At the DFT-HSE06 level, cubic Be3Cs2F12Mg2 [P2_13] shows a computed band gap of 9.9 eV. According to DFT-r2SCAN, cubic LiNV [F-43m] has a computed band gap of 0.0 eV. According to r2SCAN+rVV10, Ti5Ge2 [P21/m] (no spin) has a computed band gap of 0.0 eV. At the r2SCAN+rVV10 level, orthorhombic BiIrS3 [Pnma] shows a computed band gap of 0.6 eV. According to DFT-r2SCAN, BaMo2O7 [P-1] has a computed band gap of 2.4 eV. At the DFT-HSE06 level, hexagonal MoN4W [P-6m2] shows a computed band gap of 1.5 eV. At the DFT-r2SCAN level, CaCdVO3Te [P21] shows a computed band gap of 0.8 eV. At the DFT-r2SCAN level, orthorhombic AlRu2Y2 [Immm] shows a computed band gap of 0.0 eV. According to r2SCAN+rVV10, triclinic O5Sc2Sn [P-1] has a computed band gap of 3.3 eV. According to r2SCAN+rVV10, monoclinic As5Rh3W [P2_1/c] has a computed band gap of 0.0 eV. According to HSE06 with spin-orbit coupling, cubic BiNaPo6Sr6Te2 [Fm-3m] has a computed band gap of 0.8 eV. According to DFT-r2SCAN, Y2NbO5 [P-1] has a computed band gap of 0.7 eV. According to DFT-r2SCAN, Hf3W2Tc4Zn [R3m] has a computed band gap of 0.0 eV. According to r2SCAN+rVV10, SnIr2O6 [C2/m] (no spin) has a computed band gap of 0.4 eV. At the DFT-r2SCAN level, V9InSn2 [P-3c1] shows a computed band gap of 0.0 eV. At the DFT-r2SCAN level, triclinic CaO6Pd2Se [P-1] shows a computed band gap of 0.3 eV. According to DFT-HSE06, orthorhombic Hg2ScSn [Cmcm] has a computed band gap of 0.0 eV. According to r2SCANh, cubic AlLi6Mg6P8Sc [F-43m] has a computed band gap of 2.7 eV. At the r2SCAN+rVV10 level, monoclinic Cd3Pr2Sb4 [Pm] (non-spin-polarized) (remark: 4f levels left out) shows a computed band gap of 0.0 eV. At the GW (G0W0 from r2SCAN) level, hexagonal Cs6Pb3SnTe [P6_3mc] (start: r²SCAN) shows a computed band gap of 1.7 eV. According to r2SCAN+rVV10, Zn4InP5 [Pm] has a computed band gap of 0.0 eV. According to r2SCAN+rVV10, hexagonal Cr2MgTe5Zr [P-6m2] has a computed band gap of 0.0 eV. At the DFT-r2SCAN level, tetragonal AuOSc [P4/nmm] shows a computed band gap of 0.0 eV. According to DFT-HSE06, monoclinic Cu2F4N2Ni [P2/m] has a computed band gap of 3.3 eV.